{"formula": "amorphous InGaZnO4 containing an H_i defect", "case": "H attached to both Zn (1.71 Å) and In (2.21 Å), 2.57 Å from the closest O, charge state q = 0", "xc": "r2SCAN", "remark": "a learned potential made the glass", "q_Bader(H) [e]": -0.21}